Simulation summary

[ωB97M-V/SMD//B3LYP-D4] TS3 of aqueous Nb-O bond cleavage in NbO(OH)2-ONbO(OH)2 (a Nb2O5 cluster model) by H2O2 with its O-O bond intact, 3 further explicit waters, etchant at 1 mol/L, a path on which the metal first binds the new group; at this point: H transfer: Nb(central)–O(leaving) Wiberg index = 0.17, IAO partial charge of the central Nb = 1.81 e, charge of the departing O atom in the intrinsic atomic orbital basis = -0.81 e